First-principles data

compound & symmetry & system & method & remark & bulk modulus [GPa] & experiment \\
\hline
La$_4$N$_2$O$_3$ & C2/m & - & MACE-MPA-0 (machine-learned potential) & - & 77 & - \\
Mg$_4$GaSn intermetallic & P4/mmm & - & PET-OMAD-S (machine-learned potential) & - & 41 & - \\
SnPbSSe & Cm & - & DFT-PBEsol & - & 50 & - \\
LiNbPtCd intermetallic & F-43m & - & PET-OMat-S (machine-learned potential) & - & 135 & - \\
TiSiC$_2$ & P3m1 & - & PET-MAD-S 1.6 (machine-learned potential) & - & 187 & - \\
SrCu$_2$Al$_9$ intermetallic & P6/mmm & - & DFT-PBEsol & - & 73 & - \\
zinc blende Si$_{0.5}$Ge$_{0.5}$ & - & at 4.5 gigapascals & DFT-r2SCAN & - & 103 & - \\
La$_2$AsTe & P4/mmm & - & PET-OMat-S (machine-learned potential) & - & 61 & - \\
Ag$_2$Rh$_5$ intermetallic & I4/mmm & - & DFT-PBEsol & - & 217 & - \\
LaSb$_2$O$_4$Cl & P4/mmm & - & PET-OMat-S+D3(BJ) (machine-learned potential) & - & 72 & - \\
SrMgGaGe$_2$ (strontium magnesium gallium germanide) & I-4m2 & - & DFT-r2SCAN & - & 53 & - \\
Na$_2$ZnPbSeS$_3$ & Cm & - & PET-OMAD-S (machine-learned potential) & - & 34 & - \\
Ga$_5$N$_4$Sb & I-4m2 & - & MACE-MPA-0 (machine-learned potential) & doubtful: it relaxed to a cell whose proportions differ from the given one's by over 8% & 81 & - \\
YCu2Al3 & P6/mmm & - & DFT-PBEsol & - & 107 & - \\
Ti$_3$Ta$_3$C$_4$Si$_2$ & P3m1 & - & DFT-PBEsol & - & 225 & - \\
Ir$_2$PtZn$_4$ intermetallic & Cmmm & - & DFT-PBEsol & - & 183 & - \\
NbMo$_2$Ru$_9$ intermetallic & P-3m1 & - & SevenNet-0 (machine-learned potential) & - & 271 & - \\
Mo$_4$IrRh$_3$ intermetallic & I4/mmm & - & DFT-PBEsol & - & 309 & - \\
TaWAl$_2$ intermetallic & Pm & - & EAM (force field) & doubtful: it relaxed to a cell whose proportions differ from the given one's by over 8% & 125 & - \\
Zr$_2$TaC$_2$N & I4/mmm & - & DFT-PBEsol & - & 273 & - \\
cubic perovskite BaSiO3 & Pm-3m & - & DFT (LDA) & - & 216 & - \\
YOs intermetallic & P6$_3$/mmc & - & DFT-HSE06 & - & 125 & - \\
HgZn$_2$SeTe$_2$ & P3m1 & - & DFT-PBEsol & - & 49 & - \\
MoCoNi$_2$Al$_2$ intermetallic & I4/mmm & - & EAM (force field) & - & 101 & - \\
RuPdAs (ruthenium palladium arsenide) & F-43m & - & DFT-PBEsol & - & 202 & - \\
Sr$_2$ZnIn$_3$ intermetallic & Cm & - & MACE-MPA-0 (machine-learned potential) & - & 33 & - \\
Pd7Zn & I4/mmm & - & PET-OMAD-S (machine-learned potential) & - & 185 & - \\
CsI & P63/mmc & - & DFT-PBEsol & - & 8 & CsI (CsCl structure, Pm-3m): bulk modulus = 11.89 GPa (ultrasonic) \\
Mg5PdSn & P4/mmm & - & HISS & - & 54 & - \\
TiPdPtGa intermetallic & F-43m & - & HSE12s & doubtful: the cell is unstable against strain in DFT & 193 & - \\
MgTa$_2$C (magnesium tantalum carbide) & P6$_3$/mmc & - & DFT-PBEsol & - & 151 & - \\
GaAl3AsBi3 & P3m1 & - & MACE-MPA-0 (machine-learned potential) & - & 47 & - \\